First-principles data

Formula & Theory & Remark & Result \\
\hline
Cd_BV_N centre in freestanding single-layer hexagonal BN & HSE & depends on the cell's size; not checked against measurements & formation energy when neutral (from hcp Cd, α-B and N2 gas) 9.65 eV \\
free-standing 2H-MoSe2 monolayer with Mg at the Mo site & HSE & a lower bound, as the guest's own compounds aren't counted; not checked against measurements & formation enthalpy of the neutral defect, ΔH_f(q = 0), Mo-rich, Mg chemical potential set by hcp Mg 3.33 eV; formation enthalpy of the neutral defect, ΔH_f(q = 0), Se-rich, Mg chemical potential set by hcp Mg 1.02 eV \\
pair of substitutional Cl atoms on adjacent top and bottom S sites in freestanding monolayer 2H-WS2 & rev-vdW-DF2 & not checked against measurements & neutral-defect formation energy versus Cl2(g) and α-S 2.57 eV \\
Nb_i (intralayer) in free-standing monolayer 2H-WSe2 & HSE & the same atoms are lower as another defect; not checked against measurements & zero-charge defect formation energy, bcc niobium metal reservoir 4.57 eV \\
C on Te's site beside a vacancy of Te in the same plane in free-standing monolayer 2H-MoTe2 & r2SCAN+rVV10 & a lower bound, as the guest's own compounds aren't counted; not checked against measurements & formation energy of the neutral defect under Mo-rich conditions, with C from graphite 4.38 eV; formation energy of the neutral defect under Te-rich conditions, with C from graphite 5.04 eV \\